{"formula": "gas-phase reaction As(OEt)3 → As(OEt)2 + OEt", "xc": "a collision-limit estimate on r²SCAN-D4//PBE0-D3(BJ)", "remark": "not checked against measurements", "log10(k∞,max/s⁻¹) at 200 °C": -13.0, "log10(k∞,max/s⁻¹) at 300 °C": -7.1, "log10(k∞,max/s⁻¹) at 400 °C": -3.0}